Computed values

formula	case	functional	remark	result
monoclinic hafnium dioxide	defect pair of the O vacancy and the Hf vacancy (V(O)–V(Hf)), charge -1, spin 1/2, on the O site with 3 Hf at a mean 2.08 Å, about C1 symmetry, nucleus: O with 3 Hf at 2.04 to 2.11 Å, 2.55 Å from the atom with the most spin	r2SCAN on HSE06 geometries	this charge is never the stable one	integrated spin magnetization in the atom's Voronoi volume 0.021 electrons
amorphous InGaZnO4 of low density (4.75 g/cm³)	O atom (bonded to 1 In, 1 Ga and 2 Zn; 3.31 Å from the defect) at an O vacancy holding one H (charge +1; as H on metal; the missing O was bonded to 1 In and 2 Ga; nearest metals In at 2.0 Å, Ga at 2.7 Å, Ga at 2.9 Å, Zn at 3.2 Å and Zn at 3.3 Å)	HSE06 on r2SCAN geometries	such values missed their lab check; a learned potential made the glass; includes a lasting rearrangement of the glass	C_Q (e²qQ/h) of ¹⁷O -2.32 MHz
gas-phase dissociative electron attachment e⁻ + MoO2(Me-amd)2 → MoO(Me-amd)2 + O⁻	Me-amd: N,N'-dimethylacetamidinato	B2GP-PLYP-D3(BJ)//ωB97X-D3(BJ)	not checked against measurements	thermochemical reaction threshold ΔE(0 K) 4.03 eV
a-In–Ga–Zn–O with cation ratio In:Ga:Zn = 1:1:2	Zn atom (bonded to 4 O at 1.91 to 2.09 Å), defect-free, melt-quenched sample 1	LAK on r2SCAN geometries	such values missed their lab check; a learned potential made the glass; the sign means little, as η is near 1	⁶⁷Zn NMR quadrupolar coupling parameter C_Q 16.1 MHz